Simulation summary

* LiBaLaBeO$_4$ (Cmc2$_1$): DFT-PBE calculated least direct gap 3.46 eV